First-principles data

Crystal & Symmetry & Theory & Remark & Enthalpy of mixing ΔH_mix from the I4mm end members Cs2PbBr3I and Cs2PbCl3I [meV atom⁻¹] \\
\hline
Cs2PbBrCl2I & Imm2 & DFT (PBEsol) & doubtful: the cell and its end members may not have kept one structure & 7.655 \\
tetragonal PbCs2Br2ClI & I4mm & r2SCAN+rVV10 & doubtful: it includes the strain energy of another functional's geometry & 17.56 \\